r²SCAN run on 4H-SiC, P_{Si}-Cl_{C}, 4H polytype, charge +1, Cs symmetry, local vibrational mode: the 3rd highest of 3, mostly of atoms other than the defect's P, in a phonon gap (remark: its lab check passed, but had no case like this) finished: isotope shift of the harmonic wavenumber (¹³C in place of ¹²C at a C 1.81 Å from the defect's P) = -15.5 cm-1
r²SCAN run on ordered Hf₀.₅Zr₀.₅O₂ in Pc, Hᵢ-W_{Hf}, polar orthorhombic phase, Hf and Zr in alternate (001) planes, charge +1, C1 symmetry, local vibrational mode: the 3rd highest of 3, a bend or wag of H across its bond to O (remark: may lie within the host's longitudinal optical band) finished: isotope shift of the harmonic wavenumber (¹⁸O in place of ¹⁶O at an O 0.97 Å from the defect's H) = -2.4 cm-1
r²SCAN run on wurtzite GaN in P63mc, B on Ga's site next to interstitial N, charge 0, Cs symmetry, local vibrational mode: the 5th highest of 10 (remark: may lie within the host's longitudinal optical band) finished: isotope shift of the harmonic wavenumber (¹⁵N in place of ¹⁴N at the defect's N) = -1.3 cm-1, isotope shift of the harmonic wavenumber (¹⁰B in place of ¹¹B at the defect's B) = 5.9 cm-1
r²SCAN run on zincblende InP, O_{P}-Mg_{In}, charge 0, C3v symmetry, local vibrational mode: the highest of 4, shared by the defect's Mg and O (remark: may lie within the host's longitudinal optical band) finished: isotope shift of the harmonic wavenumber (¹⁸O in place of ¹⁶O at the defect's O) = -10.6 cm-1, isotope shift of the harmonic wavenumber (²⁶Mg in place of ²⁴Mg at the defect's Mg) = -2.4 cm-1
r²SCAN run on wurtzite ZnO in P6₃mc, Va_{O}-S_{O}, charge 0, Cs symmetry, local vibrational mode: the 3rd highest of 3, in a phonon gap (remark: its lab check passed, but had no case like this) finished: isotope shift of the harmonic wavenumber (³⁴S in place of ³²S at the defect's S) = -6.9 cm-1
r²SCAN run on monoclinic Ga₂O₃, Ti_{Ga}-Si_{Ga}, charge +1, at a 4-fold site of Ga and a 6-fold site of Ga, Cs symmetry, local vibrational mode: the 4th highest of 4, mostly of atoms other than the defect's Si (remark: its lab check passed, but had no case like this; may lie within the host's longitudinal optical band) finished: isotope shift of the harmonic wavenumber (³⁰Si in place of ²⁸Si at the defect's Si) = -1.1 cm-1
r²SCAN run on bixbyite Y₂O₃, Va_{Y}-N_{O}, charge +2, C1 symmetry, local vibrational mode: the 3rd highest of 3 (remark: its lab check passed, but had no case like this) finished: isotope shift of the harmonic wavenumber (¹⁵N in place of ¹⁴N at the defect's N) = -5.0 cm-1